DFT results

We ran PBEsol on r2SCAN+rVV10 geometries on a shorted MIM capacitor with a wurtzite Al$_{0.67}$Sc$_{0.33}$N(0001) dielectric and Mo(110) electrodes (8 cation planes thick, ordered alloy with zigzag chains of the rarer cation, bcc Mo strained to fit the film, abrupt single-domain model, with Sc in place of all the outermost cations at its top interface, polarized toward the top interface) (remark: not checked against measurements) and found that its shift of the top interface's electron barrier from the stoichiometric interface's is 0.76 eV.
We ran TASK on r2SCAN+rVV10 geometries on the short-circuited W(110)/Pca2_1-ZrO$_{2}$(001)/W(110) heterostructure (8 cation planes thick, bcc W strained to fit the film, abrupt single-domain model, polarization counted from cubic fluorite, with 1/2 O removed for each outermost cation at its top interface, polarized toward the top interface) (remark: not checked against measurements) and found that its shift of the top interface's electron barrier from the stoichiometric interface's is -0.65 eV.